According to r2SCAN meta-GGA, B2 IrAl (Pm-3m, No. 221) has a VRH Poisson's ratio of 0.309, a polycrystalline P-wave velocity of 5.418 km s⁻¹, a transverse acoustic velocity v_T in polycrystalline form of 2.847 km s⁻¹ and a Θ_D (elastic) of 399.1 K.

According to r2SCAN meta-GGA, cubic Mg1 Pt2 Ta1 (Fm-3m, No. 225) (remark: without LO-TO splitting) has a highest optical phonon frequency at Γ of 281 cm-1.

According to B1WC, trigonal Br1 Ca1 O6 Rh1 (P312, No. 149) has a computed E_g (direct) of 2.627 eV.

According to WC, Ti3PO2 (P-3m1) has a D(E) averaged from about 0.2 eV below to about 0.2 eV above E_F of 0.726 states/eV per atom.

At the optB88-vdW level, orthorhombic C1 S2 (Pbcn, No. 60) (at p = 1 GPa) shows a directionally averaged hole effective mass (harmonic mean) of 0.905 m_0.

According to r2SCAN meta-GGA, Mg3CoO6 (R-3) has an E_form of -1.98 eV per atom.

At the HSE06 hybrid DFT level, cubic Hf1 O4 W1 (P213, No. 198) shows a computed band gap E_g of 0.00 eV.

According to HSE06 hybrid DFT, monoclinic Al1 Mo4 W1 (C2/m, No. 12) ((001) in-plane biaxial strain of +2%, no out-of-plane cell relaxation) has a D(E) averaged from about 0.2 eV below to about 0.2 eV above E_F of 0.393 states/eV per atom, an E(ε) − E(0) of 22.25 meV per atom and a mean in-plane stress σ_∥ (positive = tensile) of 11.11 GPa.

According to WC, rhombohedral Al4 As4 In1 Sb1 (R3m, No. 160) (remark: doubtful: it includes the strain energy of another functional's geometry) has an E_form of -0.32 eV per atom.

At the DFT-LDA level, orthorhombic Cd1 Mn1 Pd1 Ti1 (Pmmm, No. 47) (remark: doubtful) shows a computed band gap E_g of 0.00 eV.

According to rev-vdW-DF2, trigonal Mo2 Se4 Te2 W1 (P3m1, No. 156) (uniaxial strain ε = +3.6% along [11-20]) has a V/N of 23.2 Å3/atom.

At the r2SCAN meta-GGA level, orthorhombic Al1 As3 Ga4 P2 (Imm2, No. 44) ((010) in-plane biaxial strain of +2.4%, no out-of-plane cell relaxation) (remark: doubtful) shows an absorption index k at 589 nm of 0.325.

At the DFT (PBEsol) level, orthorhombic Ga1 In1 Mo2 O8 (Imm2, No. 44) (at p = 7.5 GPa) shows a D(E) averaged from about 0.4 eV below to about 0.4 eV above E_F of 0.385 states/eV per atom, a spin polarisation near the Fermi level of 34.00 % and a maximum atom-resolved spin moment of 0.930 μB.

At the EAM (force field) level, tetragonal Co1 Cu1 Pt2 (P4/mmm, No. 123) shows a Voigt–Reuss–Hill shear modulus of 59.67 GPa, an isotropic Young's modulus in the Voigt–Reuss–Hill (VRH) scheme of 163.8 GPa, an elastic stiffness constant C11 of 311.5 GPa, an elastic stiffness constant C12 of 147.8 GPa, an elastic stiffness constant C13 of 193.2 GPa and an elastic stiffness constant C33 of 239.2 GPa.

According to r2SCAN meta-GGA, NbV7B8 (C2) (+2% biaxial strain in the (001) plane) has a computed band gap E_g of 0.00 eV.

According to WC, monoclinic Mg1 Na2 S3 Se1 Zr1 (C2/m, No. 12) (ordering with C2/m symmetry, 50% of pairs unlike) (remark: doubtful: it includes the strain energy of another functional's geometry) has a configurational energy (Pm ordering taken as zero) of -4.835 meV per atom.

At the DFT-LDA level, orthorhombic C1 P1 Sc3 (Cmcm, No. 63) shows a D(E) averaged from about 0.2 eV below to about 0.2 eV above E_F of 0.867 states/eV per atom.

At the HSE06 hybrid DFT level, scheelite SrWO4 (I41/a, No. 88) ((110) in-plane biaxial strain of -3.6%) shows a lattice constant c of 11.57 Å, a crystal density of 6.510 g cm⁻³, a mean nearest-neighbour distance of 1.906 Å, a minimum first-shell coordination distance d_min of Sr of 2.522 Å, a largest Sr–ligand distance in the first coordination shell of 2.687 Å and an out-of-plane strain normal to (110) of 3.111 %. When unstrained SrWO4 (scheelite type, I41/a) is measured, a = 5.4, c = 11.91 Å. When unstrained SrWO4 (scheelite, I41/a) is measured, the density is 6.354 g/cm³.

According to PBEsol+DMFT, tetragonal Ni3 Se4 V1 (P-42m, No. 111) ((001) in-plane biaxial strain of +2%) has a largest persistent d-electron local moment in the paramagnet of 0.252 μB, a largest instantaneous d-shell moment m_inst of 1.890 μB and a quasiparticle mass renormalisation of 1.617.

At the r2SCAN meta-GGA level, orthorhombic B3 In1 P2 Sb2 (Cmm2, No. 35) shows a crystal density of 4.985 g cm⁻³, a mean nearest-neighbour distance of 2.086 Å, a lattice parameter a of 6.447 Å, a cell parameter along the b axis of 7.493 Å, a lattice constant c of 6.244 Å and an average distance from the B site to its 4 nearest neighbors of 2.250 Å.

According to r2SCAN meta-GGA, W2RuCo3 (R-3m) (remark: doubtful: two programs disagree under PBEsol) has a magnetic moment per atom of 0.87 Bohr magnetons per atom.

According to r2SCAN meta-GGA, layered perovskite K2MnF4 has an E_form of -3.00 eV per atom.

According to MS-B86bl, orthorhombic Co3 Fe3 Mn1 (Fmm2, No. 42) (remark: doubtful: it includes the strain energy of another functional's geometry) has an E_form of -0.03 eV per atom.

According to OFR2, RbTiBr3 (P63/mmc) (-2.4% biaxial strain in the (11-20) plane, other dimensions held) (remark: doubtful: the k-mesh, or the interpolation on it, may be too coarse) has a maximum atom-resolved spin moment of 1.067 μB.